gaseous SiEt3Cl, name: chlorotriethylsilane by ωB97X-D3(BJ) -> ZPE 5.465 eV
NiAl (110), bare, reaction Mo(CO)6 → Mo(CO)5* + CO*, 0.92 nm² slab cell, gas phase at 10 Pa by transition-state theory on r2SCAN+rVV10 (remark: this method missed its lab check on sticking probabilities) -> Arrhenius activation energy referenced to the adsorbed state at 250 °C 0.02 eV, log10 of the frequency factor for reaction of the adsorbed molecule in s⁻¹ at 250 °C 12.8, log10[k(250 °C)/s⁻¹] for the adsorbed precursor state reacting 12.5, log10 of the rate constant of the reverse reaction in s⁻¹ at 250 °C 2.5, base-10 logarithm of the per-site forward rate in s⁻¹ at 250 °C, assuming no reverse reaction 4.1
Ga2O3 in R-3c, slip by 1/3[2-1-10] on (01-12), between atomic planes 1.43 Å apart by HSE06 on r2SCAN geometries (remark: not checked against measurements; a relaxation didn't converge; the crystal came apart on this path, so it's no barrier to slip) -> γ_us (normal relaxation only) 3479 mJ/m²
InGaZnO4 (amorphous), In atom (with a share of the trapped electrons; neighbours O at 2.08, 2.11, 2.12 and 2.63 Å; nearest metal In at 2.68 Å; 3.21 Å from the defect) at interstitial H (charge -1; as a hydroxyl; nearest metals Ga at 2.5 Å, Zn at 2.7 Å, In at 3.0 Å, In at 3.2 Å and Zn at 3.6 Å) by r2SCAN (remark: a learned potential made the glass; metals trap two of the electrons, and in HSE06 such forms are almost never as stable as charge +1; includes a lasting rearrangement of the glass) -> change in atomic-sphere s occupancy Δn_s (same atom, with the defect minus without) 0.11
Pca2₁ HfO2 with 6.25% Ti on the cation sites, epitaxially strained to the (001) plane of the polar phase at -2% biaxial strain, in its own lowest-energy orientation, single Hf30Ti2O64 SQS by r2SCAN+rVV10 (remark: not checked against measurements) -> smallest pseudocubic lattice constant 4.899 Å, intermediate axis length of the pseudocubic unit cell 5.118 Å, pseudocubic long-axis length 5.238 Å
aqueous-phase conversion of [Ru(H2O)6]³⁺ to [Ru(C7H3NO4)(H2O)3]⁺ by uptake of C7H3NO4²⁻ and loss of 3 H2O, ligand, in any protonation state: dipicolinate by r2SCAN-D4/SMD//B3LYP-D4 with 12 explicit outer waters (remark: the same calculation in ωB97M-V/SMD missed its lab check; the method's mean absolute error on like measurements is 1.9 log units; a structure keeps a stray imaginary mode) -> log10 of the complex formation constant at 25 °C 22.5
amorphous-phase AlOF, ligand transfer F* + Sn(acac)2 → acac* + SnF(acac), which hands acac to a top Al atom (originally bonded to 4 F and 2 O), surface unit cell of 1.39 nm² by r2SCAN+rVV10 (remark: one site of one small amorphous model; the starting site has a lower form) -> zero-point energy change upon adsorption prior to reaction 0 eV
anatase (titanium(IV) oxide), titanium-site tungsten (WTi) by DD-RSH-CAM (remark: spin-orbit coupling matters here, and is left out; less sure for a partly filled d or f shell) -> (+/2+) double donor level above the valence band 4.07 eV, (+/2+) double donor level below the conduction band 0.59 eV
gaseous W(CO)2(NH3), name: amminedicarbonyltungsten by CCSD(T)//ωB97X-D3(BJ) (remark: not checked against measurements) -> vertical IE 6.69 eV, adiabatic ionisation energy 6.47 eV, EA_v 0.92 eV, adiabatic electron affinity (AEA) 1.02 eV, VDE (anion) 1.16 eV
Ruddlesden-Popper-type Sr5Ti4O13, (001) film, +0.5% epitaxial strain, Cc phase by PBEsol (remark: not checked against measurements) -> strain-induced energy change ΔE from the zero-stress state 11.1 meV per formula unit, average in-plane stress (tensile positive) 1.2 GPa
H at an interstitial site in amorphous In-Ga-Zn oxide (In:Ga:Zn = 1:1:4 at. ratio), charge: -1, H–Zn bond: 1.59 Å, nearest O to H: 2.59 Å by r2SCAN (remark: a learned potential made the glass; this method's wavenumbers just missed their lab check) -> top harmonic frequency among the H vibrations 1638 cm^-1, Bader atomic charge of H -0.45 e
Σ31 (7-32)[11-2] symmetric tilt grain boundary in fcc Rh by RPBE (remark: not checked against measurements) -> separation energy 3.24 J/m²